orthorhombic NiPt$_{3}$Co$_{4}$(010) [No. 71], 5.6 Å film / r2SCAN / net magnetization: 1.3 Bohr magnetons per atom
monoclinic RhIrCa$_{2}$O$_{6}$ [No. 12] / PBEsol / net magnetization: 0.0 Bohr magnetons per atom
Mn4Pt4Ni5 [I4/m] / r2SCAN (remark: not the ground state) / net magnetization: 1.6 Bohr magnetons per atom
hexagonal Co$_{6}$BSiGe [No. 174] / PBEsol+SOC / net magnetization: 0.5 Bohr magnetons per atom